Computed values

Si(100)-(2×1) surface made up of H–Si–Si–NH2 dimers with all NH2 groups on one side of the row, band of the N-C stretch of CH2 bonded to C and N (mixed with the N-C stretch of CH3 bonded to N; the higher in wavenumber of 2 such; 3 modes per cell) at the reacting site after the step N-H* + Hf(NEtMe)4 → N-Hf(NEtMe)3* + HNEtMe, supercell cross-section 1.2 nm² by PBEsol (remark: not checked against measurements; the product may have lower forms; rough, from few k-points) → infrared intensity (per cell, summed over both in-plane directions) 190 km/mol
α-cristobalite SiO2(101) with 2.4 OSiMe3 and 2.4 OH per nm², band of the antisymmetric deformation of CH3 bonded to Si (10 modes per cell) at the reacting site after the step O-H* + SiMe3(NMe2) → O-SiMe3* + HNMe2, 1.6 nm² cell by rev-vdW-DF2 (remark: not checked against measurements; one of several forms of this termination; the product may have lower forms) → infrared intensity (per cell, field normal to the surface) 7.3 km/mol